Calculated properties

* a-InGaZnO4, Ga atom (neighbours O at 1.82, 1.83 and 1.83 Å; H at 1.66 Å; nearest metal Ga at 2.84 Å; 1.66 Å from the defect) at an O vacancy holding one H (charge 0; as H on metal; the missing O was bonded to 1 Ga and 2 Zn; nearest metals Zn at 1.9 Å, Ga at 1.9 Å, Zn at 2.2 Å, Ga at 2.8 Å and Zn at 2.9 Å): HSE06 on r²SCAN geometries (remark: not checked against measurements; a learned potential made the glass; the structure isn't a minimum in HSE06; this method's Ga and In couplings were 30 to 70% too small in two measured radicals; the isotropic part lacks core polarization; this form is never the stable one in HSE06) isotropic component of the ⁶⁹Ga hyperfine coupling tensor 195 MHz, smallest-magnitude ⁶⁹Ga A-tensor principal value 183 MHz, gallium-69 principal hyperfine parameter A of intermediate magnitude 183 MHz, gallium-69 principal hyperfine parameter A of largest magnitude 220 MHz
* amorphous Ga2O3, Ga atom (neighbours O at 1.82, 1.90, 1.92 and 1.96 Å; H at 1.75 Å; nearest metal Ga at 2.86 Å; 1.75 Å from the defect) at interstitial H (charge 0; as H on metal; nearest metals Ga at 1.8 Å, Ga at 2.2 Å, Ga at 2.6 Å, Ga at 2.8 Å and Ga at 3.4 Å): LAK on r²SCAN geometries (remark: a learned potential made the glass; the isotropic part lacks core polarization; this form is never the stable one in HSE06) isotropic component of the ⁶⁹Ga hyperfine coupling tensor -216 MHz, smallest-magnitude ⁶⁹Ga A-tensor principal value -174 MHz, gallium-69 principal hyperfine parameter A of intermediate magnitude -236 MHz, gallium-69 principal hyperfine parameter A of largest magnitude -240 MHz